DFT results

Compound, Space group, Case, Method, Remark, Result
MgO3Zn2(100) surface, Pmn21, film thickness 9.7 Å, rigid-ion Morse (force field), -, γ_surf 1.28 J/m2
InTi5, Cmmm, -, HSE12s, -, DOS within ~0.2 eV of EF 1.018 states/eV per atom
zinc metagermanate ilmenite, -, "Zn-site Co (Co_Zn), 1-in-8 replacement", evGW@r2SCAN, -, calculated widest gap in the density of states around EF 3.793 eV; calculated HOMO-LUMO gap 3.793 eV
Cl6ISe6W, P-1, "Se-site P (P_Se) (site 3 of 3), 1-in-12 replacement", HISS, -, DOS within ~0.4 eV of EF 0.293 states/eV per atom
zirconium oxide, -, "(110) thin film, thickness: approx. 7 Å", r2SCAN meta-GGA, -, EA 2.35 eV
BrClZr, R3m, -, PET-OMat-S+D3(BJ) (machine-learned potential), -, cell volume per atom 22.7 A^3/atom
CGeTi2 MAX phase, -, "neutral Ti-site vacancy (V_Ti), 32 atoms/cell", DFT (PBEsol), -, DOS within ~0.4 eV of EF 0.358 states/eV per atom
Cu9NiPt2, P-3m1, -, DFT (PBEsol), -, heat of formation -0.07 eV per atom
CuGeSr, P-6m2, "Cu-site Fe (Fe_Cu), 1-in-8 replacement", r2SCAN meta-GGA, doubtful, DOS within ~0.4 eV of EF 0.485 states/eV per atom
Au4Mg3Y2(10-10) surface, P-3m1, film thickness 12.3 Å, r2SCAN+D3(BJ), doubtful: the cell's symmetry or starting geometry may have kept it from a lower structure, γ_surf 1.39 J/m2
tellurium, P3121, "substitutional Sn dopant (Sn_Te), 1-in-27 replacement", PBEsol+D3(BJ), doubtful: it includes the strain energy of another functional's geometry, ΔE_sub -0.80 eV
Mg5Ag4Zn, P4/mmm, "neutral Zn vacancy, 40-atom cell, from the pure elements", BEEF-vdW, doubtful: it includes the strain energy of another functional's geometry, E_form 0.47 eV
LaAgPb, P63mc, "(11-20) surface, 4.9 Å film", SOGGA, -, ionization potential 3.79 eV
Cr3Si-type PtTi3, -, "Ti-site Zn (Zn_Ti), 1-in-24 replacement", DFT (PBEsol), -, DOS within ~0.4 eV of EF 1.142 states/eV per atom
Ta6Ni7, R-3m, -, EAM (force field), -, cell volume per atom 13.6 A^3/atom
SrPt4Ge2, P42/mnm, -, TM, -, DOS within ~0.4 eV of EF 0.423 states/eV per atom
barium manganese tungstate, I4/mmm, "O-site N (N_O), 1-in-18 replacement", HSE06 hybrid DFT, not the ground state, calculated widest gap in the density of states around EF 0.799 eV; calculated HOMO-LUMO gap 0.799 eV; total spin moment per cell 14 μB; highest spin magnetic moment among all atomic sites 4.316 μB
Sc3Ir2Cu, P4/mmm, "(110) surface, 6.7 Å film", DFT (PBEsol), -, γ_surf 1.72 J/m2
Al4CuTi, I4/mmm, "Cu-site Ag (Ag_Cu), 1-in-4 replacement", r2SCAN meta-GGA, -, DOS within ~0.4 eV of EF 0.739 states/eV per atom
Sc3Cu7Zn2, C2/m, "neutral Sc vacancy (16-fold site), 36-atom cell, from the pure elements", HSE06 hybrid DFT, doubtful: it includes the strain energy of another functional's geometry, E_form 2.12 eV
FeCoNi, P4/mmm, "(110) surface, 3.5 Å film", optPBE-vdW, -, net spin moment 1.80 μB/atom
CoS2Ti3Zr3, P-62m, -, DFT (PBEsol), -, bulk modulus B 155 GPa
Sr2Mg4Sn3Bi, P-4m2, "neutral Sn vacancy (5-fold site), 30-atom cell", r2SCAN meta-GGA, doubtful, DOS within ~0.4 eV of EF 0.281 states/eV per atom
Cd2Se5Zn3, R3m, -, HSE06 hybrid DFT, -, cell volume per atom 25.4 A^3/atom